First-principles data

r2SCAN meta-GGA run on CmVO4 in I41/amd, element: Li finished: strain ε_max after filling with Li = 1.9 %, average Li insertion potential = 1.32 V, theoretical specific capacity for lithium insertion = 73 mAh/g
r²SCAN+U run on Mn2FeNbO6 in R3, element: Li finished: strain ε_max after filling with Li = 8.7 %, average Li insertion potential = 1.74 V, theoretical specific capacity for lithium insertion = 74 mAh/g